* ordered Sn<sub>0.5</sub>Si<sub>0.5</sub>O<sub>2</sub> (space group P321, trigonal): vdW-DF (remark: doubtful: it includes the strain energy of another functional's geometry) total energy with respect to the P63-ordered phase -10.66 meV per atom